Simulation summary

DFT-r2SCAN gives V2Ru3 (space group I4/mmm) an a-axis length of 2.981 Å, a c of 15.27 Å, a density of 9.912 g/cc and a mean distance to the closest neighbouring atom of 2.497 Å.